DFT-PBE gives HfSnSe4 (space group R-3m) an energy of formation of -0.61 eV/atom.

DFT-PBE predicts that cubic MnRuY₂O₆ (space group Fm3̄m, no. 225) (remark: doubtful) has a density of states within about 0.2 eV of the Fermi level of 0.259 states/eV per atom.

DFT-r2SCAN predicts that L21 SnTiRu₂ (on the lattice of Ru2FeSn) has a shear modulus (Hill average) of 134.1 GPa, a Young's modulus (Hill average) of 344.5 GPa, an elastic constant C11 of 446.0 GPa, an elastic constant C12 of 177.1 GPa, an elastic constant C44 of 133.8 GPa and a Poisson's ratio (Hill average) of 0.285.

AM05 gives orthorhombic Nb₃TaAs₂P₂ (space group Pmm2, no. 25) (+2.4% uniaxial strain along [001]) a volume of 16.5 Å³/atom.